DFT results

Na2SrSnCl6 in No. 146
functional: PET-OMAD-S (machine-learned potential)
lowest optical phonon frequency at Γ (imaginary shown as negative): 62.52 cm^-1